Simulation summary

According to HSE06, a chlorine-for-nitrogen substitution (Cl_N) in wurtzite AlN (charge-state-specific ground-state geometry) (remark: not checked against measurements) has a transition level ε(1+/0) measured from the VBM of 5.09 eV, a pressure coefficient of the (+1/0) transition level relative to the valence band maximum of -8 meV/GPa and a d(E_C − E_T)/dp, +1/0 level of 51 meV/GPa.

According to r²SCAN+rVV10, the reaction BH3(g) → BH2* + H* (dissociative adsorption; BH2 goes to the Sb atom and H to the Si atom) at the two atoms of one dimer (bare Si and bare Sb) on clean Si(001)-(2×1) surface (A = 2.36 nm² per surface cell) (remark: this method missed its lab check on barriers; a higher saddle may lie on the way; the adsorbed state is at another site) has an activation energy from the adsorbed state of 1.61 eV.

At the PBEsol + Boltzmann transport with a constant relaxation time level, NbBe12 (I4/mmm) (r2SCAN structure) (remark: the same calculation in r2SCAN missed its lab check on Hall coefficients for a constant mean free path) shows a low-field Hall coefficient R_0 for H ∥ a at T = 295 K of 4.37 ×10⁻¹⁰ m³/C, a low-field ordinary R_H (295 K, H ∥ c) of 8.74 ×10⁻¹⁰ m³/C and an orientationally averaged weak-field ordinary Hall coefficient at 295 K of 5.83 ×10⁻¹⁰ m³/C.

According to RPBE//rev-vdW-DF2, ring opening of adsorbed cyclo[C(C)CCHCHCH] to CCHCHCHCC* on Ir(211) (remark: not checked against measurements) has a Δ_rE for separately adsorbed species of 0.21 eV.

According to PBE0-D3(BJ)//ωB97X-D3(BJ), the gas-phase dissociation Cu(hfac) → Cu + hfac (hfac: hexafluoroacetylacetonato) (remark: not checked against measurements) has a ΔE_diss(0 K) of 3.61 eV.

According to r2SCAN, a Zn atom (bonded to 5 O at 1.95 to 2.12 Å) in underdense amorphous InGaZnO4 of density 5.24 g/cm³ (defect-free, melt-quenched sample 7) (remark: such values missed their lab check; a learned potential made the glass) has a zinc-67 quadrupolar coupling C_Q of 9.4 MHz and a quadrupolar asymmetry of 0.17.

At the scalar-relativistic Hartree-Fock level, the cobalt–cesium neutral-atom pair in isolation (ΔE = E_pair − ΣE_atom, lowest electronic state identified) (remark: not checked against measurements) shows a pair interaction energy at an interatomic distance of 1.3 Å of 46.37 eV, a pair interaction energy at an interatomic distance of 1.4 Å of 32.37 eV, a pair interaction energy at an interatomic distance of 1.5 Å of 22.76 eV, a pair interaction energy at an interatomic distance of 1.6 Å of 16.54 eV, a pair interaction energy at an interatomic distance of 1.8 Å of 9.620 eV and a pair interaction energy at an interatomic distance of 2 Å of 6.003 eV.

According to r2SCAN, an interstitial carbon atom (C_i) in beta-Si3N4 (net magnetization 1 μB (q = +3), 0 μB (q = +2), metastable geometry for q = +2) (remark: such barriers missed their lab check, and real ones can be far lower) has a ΔE_b for hole capture, q = +2 (classical, from potential energy curves along the configuration coordinate) of 0.41 eV.

At the HSE06 on r²SCAN+rVV10 geometries level, the tetragonal polymorph of HfO2 (P42/nmc) with silicon replacing 6.25% of the host cations (epitaxial constraint: polar phase (001), biaxial strain +2%, orientation of lowest energy for this phase, 1 SQS, Hf30Si2O64) (remark: the same calculation in r2SCAN+rVV10 missed its lab check; the tetragonal cell is distorted, and is tetragonal only on average) shows a total energy minus that of the monoclinic film of 55.0 meV per formula unit.

At the r2SCAN level, an O atom (bonded to 4 In; 3.45 Å from the defect) at interstitial H (charge -1; as a hydroxyl; nearest metals In at 2.7 Å, In at 2.9 Å, In at 2.9 Å, In at 3.0 Å and In at 3.2 Å) in amorphous In2O3 (remark: such values missed their lab check; a learned potential made the glass; the structure isn't a minimum in HSE06; it may ionize in a larger cell; metals trap two of the electrons, and in HSE06 such forms are almost never as stable as charge +1; includes a lasting rearrangement of the glass) shows a ¹⁷O quadrupolar coupling constant C_Q of 2.61 MHz and a quadrupolar asymmetry of 0.77.

According to ωB97M-V//ωB97X-D3(BJ), the gas-phase abstraction Zn(C2H5)2 + H → Zn(CH3CH)(C2H5) + H2 has a ΔH_rxn at 298 K of -34.9 kJ/mol, a free enthalpy of reaction Δ_rG at 100 °C and 1 bar of -47.2 kJ/mol, a free enthalpy of reaction Δ_rG at 200 °C and 1 bar of -50.6 kJ/mol, a free enthalpy of reaction Δ_rG at 300 °C and 1 bar of -54.0 kJ/mol and a free enthalpy of reaction Δ_rG at 400 °C and 1 bar of -57.4 kJ/mol.

According to RPBE//rev-vdW-DF2, the reaction cymene* → cyclo[C(C(CH3)2)CHCHC(CH3)CHCH]* + H* on Ru(0001) (cymene: p-cymene) (remark: not checked against measurements) has a Δ_rE for separately adsorbed species of -0.39 eV.